First-principles data

* antiparallel bilayer of Bi2Te3 with its upper layer shifted 1/6 of the cell's long diagonal from AbCaB BaCbA stacking, sites lettered from the bottom, anions in capitals, AbCaB CbAcB is at 1/3: r²SCAN+rVV10 (remark: not checked against measurements) energy relative to AbCaB CbAcB stacking 87.74 meV per unit cell, interlayer spacing between the facing atomic planes 3.651 Å, electrostatic potential step (vacuum above minus below) 6.4 mV
* HCl* + O* → OH* + Cl* step on the Si/Ti-terminated (0001) facet of Ti5Si3: harmonic transition-state theory on optB88-vdW//rev-vdW-DF2 (remark: the same calculation in rev-vdW-DF2 missed its lab check on barriers; the program warned about an electronic state; an adsorbed atom has sunk below the surface) log10 of the forward rate constant in s⁻¹ (200 °C, per site at unit coverages) 8.4, log10 of the forward rate constant in s⁻¹ (300 °C, per site at unit coverages) 9.1, log10 of the forward rate constant in s⁻¹ (400 °C, per site at unit coverages) 9.6
* decomposition of surface-bound CCO to surface-bound C2 and O on Rh(211) with 3.7 coadsorbed CHC per nm², A = 1.07 nm²: RPBE//rev-vdW-DF2 (remark: the barrier may be too high, as the path starts above the reactants' lowest state; the layer rearranges into a higher form than its reference, and a lower one may exist) activation barrier from the adsorbed reactant 2.91 eV, reverse activation barrier from the separately adsorbed products 1.43 eV, energy of the transition state less that on the clean surface, both relative to the gas 1.12 eV
* ferroelectric o-phase (Pca21) Hf0.5Zr0.5O2 (001) layer between two grounded Ti-terminated TiN (111) contacts, 8 cation planes thick, ordered alloy, rock-salt TiN strained to fit the film, abrupt single-domain model, polarization counted from cubic fluorite, with Y in place of all the outermost cations and 1/2 O removed for each outermost cation at its top interface, polarized away from the top interface, at the interface that the polarization points away from: r²SCAN+rVV10 (remark: not checked against measurements; the film became distorted at an interface; the film reconstructed here) distance from the film's outermost cations to the electrode's first plane 2.96 Å, buckling of the electrode's first plane 0.10 Å, Bader charge of the nearer half of the electrode 2.51 e/nm², mean Bader charge of the film's outermost O -1.46 e, greatest height of the film's O beyond its outermost cations 1.69 Å
* amorphous Ga-Zn oxide (Ga:Zn = 2:1), Ga atom (bonded to 4 O; 2.88 Å from the defect) at interstitial H (charge -1; as H on metal; nearest metals Ga at 1.5 Å, Zn at 2.4 Å, Ga at 2.5 Å, Ga at 2.9 Å and Ga at 3.3 Å): LAK on r²SCAN geometries (remark: such values missed their lab check; a learned potential made the glass; usually not the lowest form at this charge) quadrupole coupling C_Q of ⁷¹Ga 15.9 MHz
* amorphous In-Zn-O with In:Zn = 1:2, O atom (bonded to 1 In and 2 Zn; to 2 In and 2 Zn without the defect; 3.38 Å from the defect) at interstitial H (charge -1; as a hydroxyl; nearest metals Zn at 2.3 Å, In at 2.4 Å, Zn at 2.5 Å, Zn at 2.6 Å and In at 3.1 Å): DFT-r2SCAN (remark: not checked against measurements; a learned potential made the glass; it may ionize in a larger cell; metals trap two of the electrons, and in HSE06 such forms are almost never as stable as charge +1; includes a lasting rearrangement of the glass; without the cell's charged background, about 0.2 eV higher per unit of positive charge; with the core hole its sign may differ) initial-state O 1s binding-energy shift (relative to its element's mean in the defect-free film) -0.07 eV, initial-state O 1s binding-energy shift (relative to the same atom without the defect) -0.35 eV
* amorphous In-Ga-O with In:Ga = 3:1, O atom (bonded to 4 In; 4.00 Å from the defect) at an O vacancy (charge +2; the missing O was bonded to 3 In and 1 Ga; nearest metals In at 1.9 Å, In at 2.2 Å, Ga at 2.4 Å, In at 2.6 Å and In at 3.3 Å): DFT-r2SCAN (remark: not checked against measurements; a learned potential made the glass; without the cell's charged background, about 0.2 eV higher per unit of positive charge; with the core hole its sign may differ) initial-state O 1s binding-energy shift (relative to its element's mean in the defect-free film) 0.21 eV, initial-state O 1s binding-energy shift (relative to the same atom without the defect) 0.51 eV
* ZrO2(-111) (monoclinic, hydroxylated, bridging OH at 4.5 nm⁻²), surface Zr atom (bonded to 6 O, and to O of the adsorbate; 1.6 Å below the adsorbate-free surface's top heavy atom) beside intact adsorbed CO2, adsorbate coverage of 0.75 per nm²: PBEsol ΔSCF on r²SCAN+rVV10 geometries (remark: its lab check passed, but had no case like this; a bond of the surface opens; less sure for a transition metal in a compound) core-level Zr 3d5/2 binding-energy shift (relative to the substrate's own line) 0.07 eV
* the reaction Ru(cymene)(chd)* + O* → Ru(cymene)* + cyclo[CH(O)CH2CH2CHCHCH]* on Ru(10-11), chd: 1,3-cyclohexadiene, cymene: p-cymene: RPBE//rev-vdW-DF2 (remark: this method puts whole depositions too far uphill) reaction energy (each species adsorbed separately) -2.26 eV
* diamond cubic Si in Fd-3m, Ga on Si's site next to interstitial Mn, charge 0, spin 2, about Cs symmetry, nucleus: Si with 4 Si at 2.33 to 2.36 Å, 4.82 Å from the atom with the most spin, mean of 2 alike: PBEsol on HSE06 geometries net spin on the atom (in its Voronoi cell) 0.027 electrons
* solid Cr(tmeda)(BH4)2, molecular crystal, sp. gr. C2/c, Z(primitive) = 2: PBE0-D4//rev-vdW-DF2 (remark: the same calculation in rev-vdW-DF2 missed its lab check on differences between like compounds; melting and decomposition are ignored; this method overstates metal-organics' vapor pressures, on average over tenfold) log10 of the vapor pressure in Pa (25 °C) -9.1, log10 of the vapor pressure in Pa (250 °C) 1.5, log10 of the vapor pressure in Pa (300 °C) 2.8, log10 of the vapor pressure in Pa (350 °C) 3.8, sublimation temperature at a vapor pressure of 1 Torr 546 K
* intermediate along the gas-phase ligand metathesis NbBr5 + Al(N(CH3)2)3 → Nb(N(CH3)2)Br4 + Al(N(CH3)2)2Br, singlet, with both the reactant and the product bonds: ωB97M-V//ωB97X-D3(BJ) (remark: not checked against measurements) enthalpy at 298 K relative to the separated reactants -135.9 kJ/mol
* rutile SnO2 in P42/mnm, Zn on Sn's site next to Zn on Sn's site, charge -3, spin 1/2, about Cs symmetry, nucleus: O with 1 Sn at 2.10 Å and 2 Zn at 2.15 to 2.21 Å, with the most spin: r²SCAN on HSE06 geometries quadrupole coupling eQVzz/h of ¹⁷O -13.0 MHz, net spin on the atom (in its Voronoi cell) 0.884 electrons
* gas-phase abstraction reaction of WCl6 with GeH3 to give WCl5 and GeH3Cl: ωB97X-D3(BJ) Hirshfeld charge on the W in the first product 0.51 e, Ge-Cl distance (new bond in the second product) 2.15 Å, Ge-Cl Mayer bond order (new bond in the second product) 1.01, Hirshfeld charge on the Ge in the second product 0.33 e
* NbN (niobium nitride) in Fm-3m, tensile axis ∥ [210], all other σ_ij = 0: RPBE (remark: the same calculation in r2SCAN missed its lab check; in r2SCAN the structure is unstable, or nearly so, even before it's strained; earlier instabilities weren't tested) ideal tensile strength (first peak of the true stress) 14.4 GPa
* monolayer NbOClBr in the NbOI2 structure, Cl on the upper side and Br on the lower side, optimized from a polar starting geometry: DFT-PBEsol (remark: not checked against measurements) valence band maximum relative to the vacuum above -6.015 eV, conduction band minimum relative to the vacuum above -5.226 eV
* monoclinic As2Se3 in P21/c, interstitial Ar: r²SCAN+rVV10 with HSE06 band edges (remark: the carriers may be the host's own; a lower state may be missing) zero phonon line (hole capture at charge -2) 1.34 eV, relaxation energy (hole capture at charge -2) 0.41 eV, mean phonon energy (hole capture at charge -2) 11 meV, lower bound on the Huang Rhys factor (hole capture at charge -2) 38.8, classical barrier to nonradiative capture (hole capture at charge -2) 0.54 eV, emission width at 300 K (hole capture at charge -2) 0.34 eV
* crystalline AlSb (F-43m) containing 6.25 Be_Al impurities per hundred Al sites (1.1×10²¹ cm⁻³), periodically repeated neutral impurity, at the pure host's r2SCAN+rVV10 lattice constants, SOC not included: DFT-r2SCAN (remark: not checked against measurements) number of free holes per dopant 1
* S in place of one Al atom 2.9 Å below the Al-terminated NiAl(100) surface: rev-vdW-DF2 (remark: run without spin, though it may be magnetic) height of S above the clean surface's top atoms -3.30 Å, displacement of S from the lattice site 0.45 Å, distance from S to the nearest Ni 2.25 Å, distance from S to the nearest Al 2.48 Å, Bader charge of S -0.98 e, largest displacement of a host atom 0.82 Å
* pristine Al(100) after an uptake of 9.4 F atoms nm⁻², recoil ejection of F from the surface, PKA: outermost F with 1 F–Al bond to the surface, E_PKA = 8.417 eV, direction: outward normal, cell: 1.27 nm², temperature: 0 K, one trajectory: r²SCAN molecular dynamics kinetic energy of the F along the normal (at 6.05 fs) 6.67 eV, kinetic energy of the F along the normal (at 13.16 fs) 4.44 eV, kinetic energy of the F along the normal (at 20.34 fs) 2.98 eV, kinetic energy of the F along the normal (at 31.04 fs) 1.83 eV, kinetic energy of the F along the normal (at 44.13 fs) 1.26 eV
* V2N in P-31m, O migration by the interstitial mechanism, in the fastest direction, within the (001) plane: r²SCAN + harmonic transition-state theory (remark: not checked against measurements; one saddle of the network is mostly a move of host atoms, with an assumed prefactor) log10 of the diffusivity in m²/s (100 °C) -27.4, log10 of the diffusivity in m²/s (400 °C) -18.2, log10 of the diffusivity in m²/s (800 °C) -14.0, activation energy of diffusion (Arrhenius slope at 400 °C) 1.51 eV, log10 of the diffusion prefactor D0 in m²/s (400 °C) -6.9
* Zr dissolved interstitially in a-SiCN:H with 39% H, in charge state +2, E_F = (E_VBM + E_CBM)/2, averaged over the most favourable site per cell: DD-PBE0 on r²SCAN geometries (remark: not checked against measurements; the glass is a bond-switching model) solution energy (against a free Zr atom) -3.80 eV
* interstitial O near the interface of amorphous Hf0.5Zr0.5O2 on amorphous SiO2, 5.8 Å into the amorphous Hf0.5Zr0.5O2 from interface 2, bonded to 2 O at charge +2, bonded to 1 Hf + 2 Zr at charge -2, Fermi level at the VBM of amorphous Hf0.5Zr0.5O2, against O2 molecules: HISS (remark: one site in one model; the defect moves or rebonds away from this site; not converged with the cell's size; its depth differs with its charge; not checked against measurements) formation energy (charge -2) 5.62 eV
* clean (110) surface of InP, Mo atom (bonded to 6 F, and to P of the surface) of intact adsorbed MoF6, adsorbate coverage of 0.68 per nm²: r²SCAN ΔSCF on r²SCAN+rVV10 geometries (remark: its lab check passed, but had no case like this; its calibration, in a metal, may not carry over; less sure, as electrons probably drifted into a level that the hole pulls down; functionals disagree widely; less sure for a transition metal in a compound) core-level Mo 3d5/2 binding energy (from the vacuum level of the adsorbate-free surface, calibrated to one measured line) 237.84 eV